Q: What does PET-OMAD-S (machine-learned potential) give for MgHg3Se4 (Pc) (+1% uniaxial strain along [001])?
A: The mean atomic volume is 28.2 Å^3/atom.

Task: estimate the PET-OMat-S (machine-learned potential) result for the K-Hg-Bi compound KHg4Bi3 (P4/mmm, #123).
Answer: softest optical mode frequency at q = 0 (negative if unstable) 13.53 cm^-1